DFT results

r²SCAN+rVV10 gives a vacuum-separated ZrO2 (011) slab containing 10 cation planes and constructed from the non-centrosymmetric orthorhombic structure (space group Pca2_1) (polar along c, both faces bare and identified by their as-cleaved polarity) (remark: not checked against measurements; the film left that phase as it relaxed, and what it became depends on the search) an average cation Bader charge in cation layer 1 (counted from the positive polar surface) of 2.62 e, an average cation Bader charge in cation layer 2 (counted from the positive polar surface) of 2.64 e, an average cation Bader charge in cation layer 3 (counted from the positive polar surface) of 2.66 e, an average cation Bader charge in cation layer 4 (counted from the positive polar surface) of 2.67 e, an average cation Bader charge in cation layer 5 (counted from the positive polar surface) of 2.67 e and an average cation Bader charge in cation layer 6 (counted from the positive polar surface) of 2.67 e.
r²SCAN+rVV10 predicts that a vacuum-separated HfO2 (001) slab containing 6 cation planes and constructed from the tetragonal structure (space group P42/nmc) (uncapped and unpassivated, modeled in a 2×1 cell, hkl referred to a 3.6 × 3.6 × 5.2 Å unit cell) (remark: not checked against measurements; it may have no barrier to the lower form; only metastable) has a mean Bader charge of the cations in cation layer 1, counted inward from the surface and averaged over the two faces of 2.58 e, a mean Bader charge of the cations in cation layer 2, counted inward from the surface and averaged over the two faces of 2.65 e and a mean Bader charge of the cations in cation layer 3, counted inward from the surface and averaged over the two faces of 2.66 e.
r²SCAN+rVV10 gives a free-standing (001) film of 6 cation layers cut from θ (C2/m) Al2O3 (indexed on a 11.8 × 2.9 × 5.6 Å cell, 2×1 cell, with 3 HF taken up on each face per 34 Å² cell) (remark: not checked against measurements) a mean Bader charge of the cations in cation layer 1, counted inward from the surface and averaged over the two faces of 2.51 e, a mean Bader charge of the cations in cation layer 2, counted inward from the surface and averaged over the two faces of 2.50 e and a mean Bader charge of the cations in cation layer 3, counted inward from the surface and averaged over the two faces of 2.50 e.
r²SCAN+rVV10 predicts that an isolated TiO2(001) slab of 6 cation layers cleaved from bulk anatase (I41/amd) ((2×2) cell, NH-for-O substitution at a coverage of 3 per 57 Å² on each side) (remark: not checked against measurements) has a mean Bader charge of the cations in cation layer 1, counted inward from the surface and averaged over the two faces of 2.24 e, a mean Bader charge of the cations in cation layer 2, counted inward from the surface and averaged over the two faces of 2.33 e and a mean Bader charge of the cations in cation layer 3, counted inward from the surface and averaged over the two faces of 2.36 e.
r²SCAN+rVV10 gives a free-standing (110) film of 8 cation layers cut from cubic (fluorite, Fm-3m) CeO2 (with 1 NH3 taken up on each face per 42 Å² cell) (remark: not checked against measurements) a mean Bader charge of the cations in cation layer 1, counted inward from the surface and averaged over the two faces of 2.32 e, a mean Bader charge of the cations in cation layer 2, counted inward from the surface and averaged over the two faces of 2.38 e, a mean Bader charge of the cations in cation layer 3, counted inward from the surface and averaged over the two faces of 2.38 e and a mean Bader charge of the cations in cation layer 4, counted inward from the surface and averaged over the two faces of 2.38 e.
r²SCAN+rVV10 gives a freestanding (10-10)-oriented film of wurtzite ZnO (P63mc, 6 cation layers thick) (2×1 cell, with 1 × (O replaced by 2 Cl) on each face per 34 Å² cell) (remark: not checked against measurements) a mean Bader charge of the cations in cation layer 1, counted inward from the surface and averaged over the two faces of 1.24 e, a mean Bader charge of the cations in cation layer 2, counted inward from the surface and averaged over the two faces of 1.27 e and a mean Bader charge of the cations in cation layer 3, counted inward from the surface and averaged over the two faces of 1.27 e.
r²SCAN+rVV10 gives a free-standing (10-10) film of 2 cation layers cut from hexagonal (P-3m1) La2O3 (indexed on a 3.9 × 3.9 × 6.1 Å cell, bare) (remark: not checked against measurements; it may have no barrier to the lower form; only metastable) a mean Bader charge of the cations in cation layer 1, counted inward from the surface and averaged over the two faces of 2.06 e.
r²SCAN+rVV10 gives a vacuum-separated Hf0.5Zr0.5O2 (001) slab containing 6 cation planes and constructed from the non-centrosymmetric orthorhombic structure (space group Pca2_1) (polar axis c, Hf and Zr in alternate planes, at -3% biaxial strain, with 1 × (OH⁻ added on the positive face and H⁺ added on the negative face) per 25 Å² cell) (remark: not checked against measurements) an average cation Bader charge in cation layer 1 (counted from the positive polar surface) of 2.62 e, an average cation Bader charge in cation layer 2 (counted from the positive polar surface) of 2.66 e, an average cation Bader charge in cation layer 3 (counted from the positive polar surface) of 2.66 e, an average cation Bader charge in cation layer 4 (counted from the positive polar surface) of 2.66 e, an average cation Bader charge in cation layer 5 (counted from the positive polar surface) of 2.66 e and an average cation Bader charge in cation layer 6 (counted from the positive polar surface) of 2.62 e.